Simulation summary

| crystal | space group | system | method | remark | result |
|---|---|---|---|---|---|
| the reaction CH3OH* → CH3* + OH* on Ir(211) precovered with 12.8 F per nm² | - | 1.09 nm² cell | harmonic transition-state theory on r2SCAN+rVV10//rev-vdW-DF2 | the same calculation in rev-vdW-DF2 missed its lab check on clean surfaces' barriers; the layer rearranges into a higher form than its reference, and a lower one may exist; the barrier may be far too high, as the path may not begin at the reactant's lowest pose | 300 °C reverse rate constant per site at unit coverages, log10(k/s⁻¹) -1.0 |
| wurtzite aluminum nitride | P63mc, no. 186 | Zr–Zr defect pair (Zr_Al–Zr_Al), charge +1, spin 1/2, about Cs symmetry, nucleus: N with 3 Al at 1.87 to 1.89 Å and 1 Zr at 2.09 Å, 2.09 Å from the atom with the most spin, mean of 2 alike | hybrid DFT (HSE06) | - | ¹⁴N HFC principal value A_ii (lowest in magnitude) 5.86 MHz; intermediate-magnitude principal value of the ¹⁴N hyperfine tensor 5.99 MHz; ¹⁴N HFC tensor principal value of greatest magnitude 11.1 MHz; core-polarization contribution to the ¹⁴N isotropic hyperfine coupling constant -1.30 MHz |
| Zn-site-doped ZnTe (F-43m) with 5.6×10²⁰ Na atoms per cm³ (3.12% of that sublattice) | - | neutral dopants in a periodic supercell, lattice constants fixed at the undoped r2SCAN+rVV10 values, without SOC | DFT (r2SCAN) | not checked against measurements | energy of the L valley above the CBM (undoped) 0.355 eV; doping-induced change in the conduction valley offset E_L − E_c 0.005 eV |
| bare β-Si3N4(0001) | - | surface N atom (bonded to 2 Si, and to Mg of the adsorbate; 0.3 Å below the adsorbate-free surface's top heavy atom; one of 2 alike) beside reacted MgCp2 (split into C5H5Mg (on N and Si) and C5H5 (on Si)), coverage 0.67 per nm² | r2SCAN ΔSCF on r2SCAN+rVV10 geometries | its lab check passed, but had no case like this; the surface is metastable, as it has a lower form; other products may be lower | N 1s binding energy (referenced to the vacuum level of the adsorbate-free surface, calibrated to one measured line) 401.51 eV; nitrogen 1s core-electron binding energy shift (ΔCEBE) from the same level in the substrate -1.13 eV; ΔBE_initial(N 1s) vs. substrate peak -1.01 eV; final-state term of ΔE_B(N 1s) relative to the substrate peak -0.12 eV |
| amorphous In2O3 | - | O atom (bonded to 3 In; 3.98 Å from the defect) at an O vacancy holding one H (charge -1; as H on metal; the missing O was bonded to 4 In; nearest metals In at 1.9 Å, In at 2.2 Å, In at 2.4 Å, In at 2.4 Å and In at 3.4 Å) | DFT (r2SCAN) | such values missed their lab check; a learned potential made the glass; it may ionize in a larger cell; metals trap two of the electrons, and in HSE06 such forms are almost never as stable as charge +1; includes a lasting rearrangement of the glass | ¹⁷O quadrupole coupling C_Q (eQV_zz/h) 4.99 MHz; asymmetry parameter η of the electric field gradient tensor 0.41 |
| Se-substituted β-Ga2O3 (C2/m, Se on O sites, Se/(Se+O) = 5.56 at.%, 3.2×10²¹ cm⁻³) | - | periodic neutral dopants, site beside 3 Ga (1 of them tetrahedral), r2SCAN lattice of the undoped material, SOC not included | LAK on r2SCAN geometries | not checked against measurements; the valence band edge is ill-defined | calculated mean energy of the third-lowest impurity band in the gap (above the valence band edge) 0.97 eV; calculated bottom of the third-lowest impurity band in the gap (above the valence band edge) 0.81 eV; calculated top of the third-lowest impurity band in the gap (above the valence band edge) 1.22 eV; filling of the third-lowest impurity band in the gap 100 %; share on Se of the third-lowest impurity band in the gap 39 %; share on Se's neighbors of the third-lowest impurity band in the gap 8 % |
| amorphous In-Ga-Zn-O (In:Ga:Zn = 4:1:1) | - | O atom (bonded to 3 In at 2.04 to 2.18 Å), pristine, quenched model 6 | r2SCAN with semicore states | such values missed their lab check; a learned potential made the glass | ¹⁷O quadrupole coupling C_Q (eQV_zz/h) 5.77 MHz |
| monoclinic HfO2(010) between Pt(111) electrodes | - | Hf atom (bonded to 6 O at 1.98 to 2.69 Å and 1 F at 2.13 Å; bonded to the added F; 3.0 Å into the monoclinic HfO2(010) from the electrode's outer plane) at interstitial F (1.9 Å into the monoclinic HfO2(010) from the electrode's outer plane) in a stack | LAK ΔSCF on r2SCAN geometries | atoms' shifts narrowly missed their lab check; one small model of the interface; the shift's zero is unsure by a few tenths of an eV; the frozen core made Hf's shifts 21% too large in test molecules | Hf 4f BE shift (zero at the mean line of defect-free monoclinic HfO2(010), 3–5.5 Å from the metal) -0.17 eV |
| rhombohedral barium titanate | R3m, no. 160 | Ti-site Sr (Sr_Ti), using elemental reference phases for the atomic chemical potentials | hybrid DFT (HSE06) | a hybrid suits this metal reservoir poorly; not checked against measurements | defect formation energy of the 0 charge state for E_F at the valence band edge 6.85 eV |
| amorphous phosphosilicate with a 1:8 phosphorus-to-silicon atom ratio (represented by Si32P4O74) | - | reaction P=O + H2 → P(H)-OH of one molecule with one P=O bond, representative site with d(P=O) = 1.45 Å, nearest-neighbour O at 1.45, 1.57, 1.58 and 1.58 Å from the attacked P, =O atom bound to 1 P | r2SCAN+rVV10 | this method missed its lab check on reaction energies; the glass is a bond-switching model | reaction free energy (25 °C, 1 bar of each gas) 1.16 eV; reaction free energy (400 °C, 1 bar of each gas) 1.66 eV; reaction free energy (900 °C, 1 bar of each gas) 2.34 eV |
| bare (1-102)-oriented α-Al2O3 substrate | - | ordered monolayer of the carboxylic acid C19H38O2 (R-COOH → RCOO* + H*, R = octadecyl, H* on a surface anion), 2.74 molecules/nm², 2 per cell | BEEF-vdW on rev-vdW-DF2 geometries | not checked against measurements | monolayer formation energy per molecule from the uncoated substrate and the vapor (negative values favorable) -3.63 eV |
| uncovered (111) face of CoSi2 with a terminal silicon–cobalt–silicon trilayer | - | Mo atom (bonded to O and 4 Cl, and to Si and Co of the surface) of intact adsorbed MoOCl4, coverage = 0.91/nm2 | PBEsol ΔSCF on r2SCAN+rVV10 geometries | not checked against measurements; partly dissociated, with a bond stretched by over 18%; at best metastable, as a reacted form is lower; about the mean of a spin-split line; less sure for a transition metal in a compound | ΔBE(Mo 3d5/2) vs. Mo bonded to O and 4 Cl in MoOCl4(g) (adsorbate-free surface work function added) -5.93 eV |
| Ga vacancy near the interface of SiO2 on polar GaN | - | in GaN, 1.2 Å from interface 2 (GaN (000-1), N face, against SiO2), 4 N neighbours | hybrid DFT (HSE06) | one site in one model; includes a wider rearrangement of the stack; not converged with the cell's size; this method missed its lab check | (+3/+2) charge transition level above the VBM of GaN 1.08 eV; (+3/+2) charge transition level below the CBM of GaN 2.13 eV; +3/+2 CTL referenced to the VBM of amorphous SiO2 2.14 eV; E_c − E(+3/+2), amorphous SiO2 5.34 eV; (+2/+1) charge transition level above the VBM of GaN 1.46 eV; (+2/+1) charge transition level below the CBM of GaN 1.75 eV |
| an extra Be atom in hydrogenated amorphous silicon nitride (SiN:H) with 20% H | - | charge +2, Fermi level at mid-gap, mean over cells' lowest sites | DD-PBE0 on r2SCAN geometries | not checked against measurements; the glass is a bond-switching model | formation energy with μ_Be set to the energy of an isolated Be atom -3.36 eV |
| O-vacancy defect near the interface of an amorphous Al2O3 film on amorphous SiO2 | - | interface 2, depth 3.2 Å into a-Al2O3, 3 aluminum neighbors | hybrid DFT (HSE06) | one site in one model | total spin magnetic moment (q = -1) 1 Bohr magnetons; d(Al–Al), shortest across the vacancy in the -1 charge state 2.58 Å; highest Hirshfeld atomic spin density, on Al, q = -1 0.23 Bohr magnetons |
| hydroxylated monoclinic ZrO2(-111), with 4.5 bridging OH per nm² | - | Sn atom (bonded to 4 N, and to O of the surface) of intact adsorbed Sn(NMe2)4, coverage 0.75 per nm² | r2SCAN ΔSCF on r2SCAN+rVV10 geometries | its lab check passed, but had no case like this; its calibration, in a metal, may not carry over; a bond of the surface opens | Sn 3d5/2 binding energy (referenced to the vacuum level of the adsorbate-free surface, calibrated to one measured line) 491.00 eV |